Calculated properties

crystal	symmetry	system	functional	result
Hg2SO4	P2/c	-1.2% biaxial strain in the (001) plane	MACE-MPA-0+D3(BJ) (machine-learned potential)	E_strain 0.780 meV per atom; average in-plane stress (tensile positive) -0.585 GPa
tungsten (W)	Im-3m, no. 229	-1.5% strain applied along the [110] axis	GFN1-xTB (tight binding)	E_strain 4.279 meV per atom; tension-positive uniaxial stress -5.612 GPa
Ga4P2AsSb	P3m1, no. 156	biaxially strained by +3% in the (0001) plane, cell otherwise fixed	GGA-PBEsol	E_strain 19.77 meV per atom; average in-plane stress (tensile positive) 4.475 GPa
Al8PAs5Sb2	R3m, no. 160	-1% isotropic strain within the (11-20) plane	GGA-PBEsol	E_strain 2.160 meV per atom; average in-plane stress (tensile positive) -1.403 GPa
D019 Ti3Sn	P63/mmc, no. 194	under uniaxial strain of +1.5% in the [0001] direction, other dimensions fixed	r²SCAN	E_strain 2.277 meV per atom; tension-positive uniaxial stress 3.347 GPa
In3AlNAs3	P3m1	-1.2% biaxial strain in the (0001) plane	GFN1-xTB (tight binding)	E_strain 1.987 meV per atom; average in-plane stress (tensile positive) -1.137 GPa
y-yttrium pyrosilicate	-	+1% isotropic strain within the (010) plane	GGA-PBEsol	E_strain 1.168 meV per atom; average in-plane stress (tensile positive) 1.707 GPa
Mo2S2SeTe	P3m1, no. 156	-3% isotropic strain within the (0001) plane	MACE-MPA-0+D3(BJ) (machine-learned potential)	E_strain 28.16 meV per atom; average in-plane stress (tensile positive) -8.040 GPa
LiLu2NbO6	P21/c, no. 14	biaxially strained by +1.6% in the (010) plane, cell otherwise fixed	GGA-PBEsol	E_strain 3.853 meV per atom; average in-plane stress (tensile positive) 3.258 GPa
Cd2Hg3S2Se3	Cm	-1.2% biaxial strain in the (100) plane	MACE-MPA-0 (machine-learned potential)	E_strain 1.558 meV per atom; average in-plane stress (tensile positive) -0.715 GPa
Hf2NbAl	Cmcm, no. 63	-2% strain applied along the [001] axis	MACE-MPA-0 (machine-learned potential)	E_strain 3.843 meV per atom; tension-positive uniaxial stress -3.247 GPa
La2Y3PdPt	P-1, no. 2	biaxially strained by +1.5% in the (001) plane, cell otherwise fixed	PET-OMat-S (machine-learned potential)	E_strain 4.002 meV per atom; average in-plane stress (tensile positive) 1.450 GPa
orthorhombic yttrium orthoaluminate	-	+0.5% isotropic strain within the (001) plane	PET-MAD-S 1.6 (machine-learned potential)	E_strain 0.584 meV per atom; average in-plane stress (tensile positive) 1.823 GPa
SrCaMg4O6	C2/m	+1.5% biaxial strain in the (001) plane, other dimensions held	GGA-PBEsol	E_strain 4.711 meV per atom; average in-plane stress (tensile positive) 4.445 GPa
Fe6GaTl	P4/mmm, no. 123	+1.5% isotropic strain within the (001) plane	LDA	E_strain 2.192 meV per atom; average in-plane stress (tensile positive) 1.879 GPa
KSrCO3F	P-6m2, no. 187	-2% isotropic strain within the (0001) plane	PET-OMAD-S (machine-learned potential)	E_strain 5.020 meV per atom; average in-plane stress (tensile positive) -2.664 GPa
CaLiGa3	I-4m2	-3% uniaxial strain along [100]	PET-OMAD-S (machine-learned potential)	E_strain 3.305 meV per atom; tension-positive uniaxial stress -1.705 GPa
scheelite-type yttrium orthovanadate	-	under uniaxial strain of -4.5% in the [001] direction, other dimensions fixed	SevenNet-0 (machine-learned potential)	E_strain 16.79 meV per atom; tension-positive uniaxial stress -10.27 GPa
anti-CdCl2-type Cs2O	R-3m	-1.5% biaxial strain in the (0001) plane	PET-OMat-S (machine-learned potential)	E_strain 1.260 meV per atom; average in-plane stress (tensile positive) -0.386 GPa
TiCo5	F-43m, no. 216	+0.75% isotropic strain within the (001) plane	LDA	E_strain 1.385 meV per atom; average in-plane stress (tensile positive) 2.612 GPa
Pb5SnZnSe7	R3m, no. 160	-1% strain applied along the [0001] axis	BEEF-vdW	E_strain 0.190 meV per atom; tension-positive uniaxial stress -0.183 GPa
Y3CuSe6	P-1, no. 2	+3% strain applied along the [001] axis	HSE	E_strain 4.299 meV per atom; tension-positive uniaxial stress 1.771 GPa
Ge3Si2C	P3m1	+3% uniaxial strain along [0001]	PET-OMAD-S (machine-learned potential)	E_strain 9.584 meV per atom; tension-positive uniaxial stress 5.448 GPa
face-centered cubic gold	-	-2.4% strain applied along the [110] axis	PET-OMat-S (machine-learned potential)	E_strain -0.065 meV per atom; tension-positive uniaxial stress -1.208 GPa
SnPtO4	Cmmm	-1.5% biaxial strain in the (100) plane	r²SCAN	E_strain 10.09 meV per atom; average in-plane stress (tensile positive) -9.708 GPa
digallium pentatelluride (Ga2Te5)	Cmc21, no. 36	+1.6% strain applied along the [100] axis	rev-vdW-DF2	E_strain 1.286 meV per atom; tension-positive uniaxial stress 0.816 GPa
Pb2SiGe2	Cm, no. 8	-2% strain applied along the [100] axis	GGA-PBEsol	E_strain 2.682 meV per atom; tension-positive uniaxial stress -1.445 GPa
HfN	P-62m	+3% biaxial strain in the (0001) plane	SevenNet-l3i5 (machine-learned potential)	E_strain 33.41 meV per atom; average in-plane stress (tensile positive) 13.20 GPa
GaIn5As3Sb3	Pmm2, no. 25	+2.4% strain applied along the [100] axis	GGA-PBEsol	E_strain 3.397 meV per atom; tension-positive uniaxial stress 1.414 GPa
CrCo3S4	P-43m, no. 215	biaxially strained by +2% in the (001) plane, cell otherwise fixed	PET-OMat-S (machine-learned potential)	E_strain 5.547 meV per atom; average in-plane stress (tensile positive) 2.489 GPa
In4Te2SeS	R3m, no. 160	+0.75% isotropic strain within the (0001) plane	PET-OMat-S+D3(BJ) (machine-learned potential)	E_strain 0.672 meV per atom; average in-plane stress (tensile positive) 0.444 GPa
PuGe2	C2/c, no. 15	+2.25% strain applied along the [001] axis	MACE-MPA-0 (machine-learned potential)	E_strain 1.256 meV per atom; tension-positive uniaxial stress 0.716 GPa